DFT results

r2SCAN meta-GGA gives hexagonal Sr-Zn-Al compound Sr2Zn3Al (No. 187) (under biaxial strain of -1% in the (11-20) plane) a theoretical band gap of 0.00 eV. HSE06 hybrid DFT predicts that tetragonal barium lanthanum aluminum oxide (BaLaAlO4) (No. 107) has a theoretical band gap of 4.26 eV.